Within r2SCAN meta-GGA, copper hopping between interstitial positions in Ta$_4$N$_5$ in I4/m is found to have a net Bader charge of the Cu atom in the transition state of 0.68 e, a local magnetic moment on Cu in the transition state of 0.0 μB, a saddle-point relaxation volume of 14.0 Å³ and a minimum Cu-N distance at the transition state of 1.89 Å.
Sn-substituted rutile TiO$_2$ (4 Sn_Ti per 8-f.u. cell) (one quasi-random cell, stress-free, space group Cm, the ideal rutile cell's axes a ≤ b) was studied in PBEsol on r2SCAN+rVV10 geometries (remark: this method missed its lab check), where its ε$_∞$,aa equals 5.50, its bb component of the electronic dielectric tensor equals 5.50 and its ε$_∞$ along c equals 6.42.